According to r2SCAN+SOC, neutral Ca_{Se} (next to 6 La) in cubic CaLa3Se4 (No. 221) (32-atom cell, chemical potentials of the pure elements) (remark: doubtful: it includes the strain energy of another functional's geometry) has a formation enthalpy of 7.6 eV.

According to PBEsol, a neutral C vacancy in Ti3AuC (Pm-3m) (40-atom cell, from the pure elements) (remark: doubtful) has a formation enthalpy of 2.5 eV.

According to HSE06, a neutral P vacancy in La2RuIrP2O2 (P-4m2) (32-atom cell, from the pure elements) (remark: doubtful: it includes the strain energy of another functional's geometry) has a formation enthalpy of 3.5 eV.

According to PBEsol, a neutral Ta-on-V antisite in VHfTaC3 (P3m1) (24-atom cell, from the pure elements) has a formation enthalpy of -0.4 eV.

At the PBEsol level, neutral S_{Au} in monoclinic AuCoS2 (No. 13) (32-atom cell, chemical potentials of the pure elements) shows a formation enthalpy of 0.5 eV.

According to HSE06, a neutral Sb-on-P antisite in GaAl2PSb2 (Cm) (30-atom cell, from the pure elements) (remark: doubtful: it includes the strain energy of another functional's geometry) has a formation enthalpy of 0.7 eV.

At the LDA level, neutral Vac_{Cr} in rhombohedral Cr2K2O8Pb (No. 166) (26-atom cell, chemical potentials of the pure elements) (remark: doubtful: it includes the strain energy of another functional's geometry) shows a formation enthalpy of 10.8 eV.

At the r²SCAN level, a neutral Ga vacancy (site 7 of 7) in Ga7P4As2Sb (Cm) (42-atom cell, from the pure elements) shows a formation enthalpy of 4.4 eV.

At the PBEsol level, neutral P_{Ga} (site 2 of 4) in orthorhombic Al4As3Ga4P5 (No. 25) (32-atom cell, chemical potentials of the pure elements) shows a formation enthalpy of 2.3 eV.

At the HSE06 level, neutral Vac_{C} in tetragonal AlC4Ti8 (No. 87) (26-atom cell, chemical potentials of the pure elements) (remark: doubtful: it includes the strain energy of another functional's geometry) shows a formation enthalpy of 3.0 eV.

At the BEEF-vdW level, neutral Ta_{Nb} in triclinic NbTa4Ti2 (No. 2) (35-atom cell, chemical potentials of the pure elements) (remark: doubtful: it includes the strain energy of another functional's geometry) shows a formation enthalpy of 0.1 eV.

At the rev-vdW-DF2 level, neutral Vac_{Rh} in tetragonal PdRhTi4 (No. 123) (54-atom cell, chemical potentials of the pure elements) (remark: doubtful: it includes the strain energy of another functional's geometry) shows a formation enthalpy of 2.7 eV.

According to PBEsol, neutral H_{i} in tetragonal Ge2Nb2ScY (No. 99) (24-atom cell, chemical potentials of the pure elements) has a formation enthalpy of -0.9 eV.

At the rev-vdW-DF2 level, a neutral Bi-on-Ba antisite in Ba2Mg4Sn3Bi (P-4m2) (30-atom cell, from the pure elements) (remark: doubtful: it includes the strain energy of another functional's geometry) shows a formation enthalpy of 3.0 eV.

According to HSE06, neutral Vac_{Se} (site 5 of 7) in monoclinic Cd7HgSe7Te (No. 8) (32-atom cell, chemical potentials of the pure elements) (remark: doubtful: it includes the strain energy of another functional's geometry) has a formation enthalpy of 3.1 eV.

At the r²SCAN level, neutral Al_{Cu} (next to 4 Al, 1 Cu and 3 Ni) in rhombohedral Al2Cu3Ni3 (No. 160) (32-atom cell, chemical potentials of the pure elements) shows a formation enthalpy of -0.3 eV.

At the PET-MAD-S 1.6 (machine-learned potential) level, neutral Ag_{Ga} (9-fold site) in rhombohedral Ag6Ga8In (No. 148) (30-atom cell, chemical potentials of the pure elements) shows a formation enthalpy of 0.0 eV.

At the PBEsol level, neutral H_{i} in orthorhombic Au3Ba2Cu (No. 69) (36-atom cell, chemical potentials of the pure elements) shows a formation enthalpy of -0.1 eV.

According to MACE-MPA-0 (machine-learned potential), neutral O_{i} in tetragonal O5PTa (No. 129) (28-atom cell, chemical potentials of the pure elements) has a formation enthalpy of 1.5 eV.

According to PBEsol, neutral Vac_{Ge} (site 3 of 4) in tetragonal Ge3Si2 (No. 119) (Ge-rich environment, 30 atoms per supercell) has a formation enthalpy of 2.8 eV.

At the PBEsol level, a neutral Sr-on-Pt antisite (4-fold site) in Sr2Pt3PdSi4 (P-4m2) (30-atom cell, from the pure elements) shows a formation enthalpy of 3.1 eV.

At the HSE06 level, neutral Vac_{Sb} in hexagonal Sb3SeZr5 (No. 193) (36-atom cell, chemical potentials of the pure elements) (remark: doubtful: it includes the strain energy of another functional's geometry) shows a formation enthalpy of 3.2 eV.

According to PET-OMAD-S (machine-learned potential), a neutral Se vacancy (site 3 of 4) in TaW3Se8 (Pmm2) (24-atom cell, from the pure elements) (remark: doubtful: it includes the strain energy of another functional's geometry) has a formation enthalpy of 3.5 eV.

According to r²SCAN, a neutral Ga vacancy (site 6 of 7) in Ga7PAs6 (Cm) (42-atom cell, from the pure elements) (remark: doubtful) has a formation enthalpy of 3.6 eV.